Computed values

- YSc2 in R-3m, no. 166: r²SCAN color coordinate L* 80, a* 0.00, b* (CIELAB color) 3, C* (CIELAB color) 3
- LaSc2O4 in Fd-3m, no. 227: r²SCAN color coordinate L* 25, a* -2, b* (CIELAB color) -14, C* (CIELAB color) 14
- Ca2MgZn3Al4 in P-4m2, no. 115: r²SCAN color coordinate L* 81, a* 1, b* (CIELAB color) 0.00, C* (CIELAB color) 1
- Ta2NbRh3 in P4/mmm, no. 123: r²SCAN color coordinate L* 82, a* -3, b* (CIELAB color) 1, C* (CIELAB color) 3
- Sc2Pd7Au3 in Fmmm: r²SCAN color coordinate L* 79, a* 1, b* (CIELAB color) 0.00, C* (CIELAB color) 1
- CaAgZnGe2 in I-4m2: r²SCAN color coordinate L* 72, a* 1, b* (CIELAB color) -6, C* (CIELAB color) 6
- Hf2FePt in P4/mmm, no. 123: r²SCAN color coordinate L* 75, a* 0.00, b* (CIELAB color) 1, C* (CIELAB color) 1
- Sc2CoCuGa4 in Amm2, no. 38: r²SCAN color coordinate L* 78, a* 1, b* (CIELAB color) 2, C* (CIELAB color) 2
- BiGaO4 in Cmmm, no. 65: r²SCAN color coordinate L* 51, a* 0.00, b* (CIELAB color) 0.00, C* (CIELAB color) 0.00
- CaAg10Al2 in Fmmm, no. 69: r²SCAN color coordinate L* 91, a* -1, b* (CIELAB color) 4, C* (CIELAB color) 4
- Sc5MoRu6 in Immm, no. 71: r²SCAN color coordinate L* 78, a* 0.00, b* (CIELAB color) 1, C* (CIELAB color) 1
- Sc4PtSnO in Cmcm: r²SCAN color coordinate L* 75, a* 2, b* (CIELAB color) 5, C* (CIELAB color) 5
- NiPdCu2 in P4/mmm, no. 123: r²SCAN color coordinate L* 84, a* 0.00, b* (CIELAB color) 4, C* (CIELAB color) 4
- Chevrel-phase SrMo6S8: r²SCAN color coordinate L* 72, a* -5, b* (CIELAB color) 4, C* (CIELAB color) 7
- AuInP2 in C2/m, no. 12: r²SCAN color coordinate L* 77, a* 0.00, b* (CIELAB color) 6, C* (CIELAB color) 6
- TaRh5Zn4 in P4/mmm, no. 123: r²SCAN color coordinate L* 77, a* -1, b* (CIELAB color) 3, C* (CIELAB color) 3
- HfTi3C2Sb2 in P3m1: r²SCAN color coordinate L* 77, a* 3, b* (CIELAB color) 12, C* (CIELAB color) 13
- La2Ni2GeSi in P4mm, no. 99: r²SCAN color coordinate L* 74, a* 1, b* (CIELAB color) 5, C* (CIELAB color) 5
- FeCoIr in I4mm, no. 107: r²SCAN color coordinate L* 79, a* 2, b* (CIELAB color) 5, C* (CIELAB color) 6
- Sc3Hf2NbN6 in C2/m, no. 12: r²SCAN color coordinate L* 83, a* -1, b* (CIELAB color) 45, C* (CIELAB color) 45
- EuAg2 in Imma, no. 74: r²SCAN color coordinate L* 84, a* -1, b* (CIELAB color) 3, C* (CIELAB color) 4
- Nb6VMo in I4/mmm, no. 139: r²SCAN color coordinate L* 80, a* 1, b* (CIELAB color) 0.00, C* (CIELAB color) 1
- ZnIn2Sn in P4/mmm: r²SCAN color coordinate L* 95, a* -1, b* (CIELAB color) -1, C* (CIELAB color) 1
- HfZrPd3 in C2/m, no. 12: r²SCAN color coordinate L* 69, a* 4, b* (CIELAB color) -1, C* (CIELAB color) 4
- Y3Mg3Cu2Ga in P-62m, no. 189: r²SCAN color coordinate L* 83, a* -2, b* (CIELAB color) 2, C* (CIELAB color) 2
- rock-salt ytterbium(II) oxide: r²SCAN color coordinate L* 62, a* 3, b* (CIELAB color) 7, C* (CIELAB color) 8
- AgAuZn in Imm2, no. 44: r²SCAN color coordinate L* 91, a* 2, b* (CIELAB color) 13, C* (CIELAB color) 13
- LaZr4Se8 in R-3m, no. 166: r2SCAN+rVV10 color coordinate L* 69, a* -13, b* (CIELAB color) 12, C* (CIELAB color) 18
- Ta4MnNi in I422, no. 97: r²SCAN color coordinate L* 80, a* 0.00, b* (CIELAB color) 3, C* (CIELAB color) 4
- Sr3Au3Al2 in Cmcm: r²SCAN color coordinate L* 81, a* 3, b* (CIELAB color) 5, C* (CIELAB color) 6
- Y3Ru4Ga4 in I-43m, no. 217: r²SCAN color coordinate L* 73, a* 3, b* (CIELAB color) -3, C* (CIELAB color) 4
- YNi9Si3 in C2/m: r²SCAN color coordinate L* 82, a* 0.00, b* (CIELAB color) 5, C* (CIELAB color) 5